Simulation summary

## YSc7N8 [Fm-3m], V(Sc)^0 (site 2 of 2), 32-atom supercell, referenced to the pure elements
vdW-DF3-opt2 results
formation energy: 9.99 eV

## Ba2Pt5Ga4 [Fmmm], V(Pt)^0 (site 2 of 3), 33-atom supercell, referenced to the pure elements
DFT (r2SCAN) results
formation energy: 1.63 eV